Crystal; System; Method; Remark; Result
pristine NiSi(010) in the Pnma setting with b as the smallest lattice parameter; "C atom (bonded to H, 2 C and Zr; one of 5 alike) of intact adsorbed ZrCp(NMe2)3, adsorbed at an areal density of 0.44/nm²"; r2SCAN+rVV10; "the thin slab distorts; the surface is metastable, as it has a lower form; partly dissociated, with a bond stretched by over 18%"; "length of the C–H bond 1.08 Å; shortest C-C bond distance 1.41 Å; maximum C–C bond length 1.42 Å; length of the C–Zr bond 2.54 Å; height relative to the topmost heavy atom of the surface before adsorption 4.2 Å"
pristine β-Si3N4(0001); "C atom (in CH3; bonded to 3 H, and to Si of the surface) of the adsorbed product of the step AlMe2(OiPr) → AlMe(OiPr)* + Me*, adsorbed at an areal density of 0.67/nm²"; r2SCAN+rVV10; "the surface is metastable, as it has a lower form; the product may have lower forms"; "length of the C–H bond 1.09 Å; adsorbate–surface C–Si bond length 1.84 Å; height relative to the topmost heavy atom of the surface before adsorption 1.5 Å"
hydroxylated (-111) surface of monoclinic ZrO2 with 4.5 bridging OH groups per nm²; C atom (bonded to H, O and C, and to O of the surface) of intact adsorbed MeCHO, adsorbed at an areal density of 0.75/nm²; r2SCAN+rVV10; a bond of the surface opens; "length of the C–H bond 1.10 Å; length of the C–O bond 1.36 Å; d(C–C) 1.51 Å; adsorbate–surface C–O bond length 1.49 Å; height relative to the topmost heavy atom of the surface before adsorption 1.3 Å"
bare wurtzite ZnO(10-10) surface; "C atom (in C9H21O3Ti; bonded to 3 H and C; C-C 1.52 Å; one of 2 alike) of the adsorbed product of the step Ti(OiPr)4 → Ti(OiPr)3* + OiPr*, adsorbed at an areal density of 0.75/nm²"; r2SCAN+rVV10; the product may have lower forms; "length of the C–H bond 1.09 Å; height relative to the topmost heavy atom of the surface before adsorption 4.2 Å"
bare (111)-oriented aluminum surface; "C atom (bonded to 2 H and C, and to Al of the surface; one of 2 alike) of intact adsorbed C2H4, adsorbed at an areal density of 0.91/nm²"; r2SCAN+rVV10; -; "length of the C–H bond 1.09 Å; d(C–C) 1.53 Å; adsorbate–surface C–Al bond length 2.04 Å; height relative to the topmost heavy atom of the surface before adsorption 2.3 Å"
hydroxylated α-Al2O3(0001), with 15.3 bridging OH per nm²; "C atom (in C4H10AlO; bonded to 2 H, C and Al) of the adsorbed product of the step O-AlEt2* + H2O2 → O-AlEt(OEt)* + H2O (earlier: AlEt3 monomer binds at O-H and loses Et as C2H6), coverage 0.73 per nm²"; r2SCAN+rVV10; the product may have lower forms; "length of the C–H bond 1.10 Å; d(C–C) 1.54 Å; length of the C–Al bond 1.98 Å; height relative to the topmost heavy atom of the surface before adsorption 2.7 Å"
silicon (100) surface (2×1) whose dimers each carry one hydrogen atom and one OH group, with all the groups on the same side of the row; "C atom (in a molecule with no bond to the surface; bonded to H, C and N; one of 2 alike) of intact adsorbed 1,3-dimethylimidazol-2-ylidene, adsorbed at an areal density of 0.85/nm²"; r2SCAN+rVV10; "the surface is metastable, as it has a lower form; at best metastable, as a reacted form is lower"; "length of the C–H bond 1.08 Å; d(C–C) 1.36 Å; length of the C–N bond 1.38 Å; height relative to the topmost heavy atom of the surface before adsorption 3.9 Å"
α-cristobalite SiO2(101) slab with Si-H coverage of 4.9/nm²; "C atom (in C5H9O2; bonded to H, O and 2 C) of reacted acetylacetone (enol) (turned into C5H9O2 (with H from the slab, on Si)), adsorbed at an areal density of 0.61/nm²"; r2SCAN+rVV10; other products may be lower; "length of the C–H bond 1.10 Å; length of the C–O bond 1.46 Å; shortest C-C bond distance 1.50 Å; maximum C–C bond length 1.52 Å; height relative to the topmost heavy atom of the surface before adsorption 2.1 Å"